According to rev-vdW-DF2//r2SCAN+rVV10, the reaction OMe* + RuO4 → RuO4(OMe)* (bound by one of its O in the place of that OMe) on α-cristobalite SiO2(101) surface with 4.9 OCH3 groups per nm² (1.63 nm² supercell) (remark: r2SCAN+rVV10 missed its lab check on barriers) has an activation barrier relative to the adsorbed state of 1.24 eV and an energy of the transition state with respect to the separated reactants of 0.89 eV.